Simulation summary

Calculations on interstitial F at the coincidence interface of Al3Sc(111) with N-terminated WC-type TaN(0001) (one solute atom per 0.87 nm², matched at 1:4 surface cells, rotated by 0°, TaN strained by -1.6% and -1.6%) with DFT (r2SCAN) (remark: not checked against measurements; an idealized interface, with no sites tried inside the TaN; the fracture surfaces are metastable; the conductor would break within itself first) yield a free-surface segregation energy from an interstitial site in bulk Al3Sc (negative if bound), solute on the TaN fracture surface of -3.44 eV.